Computed values

Formula; Space group; Theory; Remark; Elastic constant C11 [GPa]; Elastic constant C12 [GPa]; Elastic constant C13 [GPa]; Elastic constant C33 [GPa]; Elastic constant C44 [GPa]
NiCu₄Al₂; I4mm; EAM (force field); doubtful: it relaxed to a cell whose proportions differ from the given one's by over 8%; 75.16; 105.3; 80.69; 91.68; 34.91
Pd2Si; P63/mmc; SevenNet-l3i5 (machine-learned potential); -; 213.9; 244.1; 131.8; 167.2; 32.01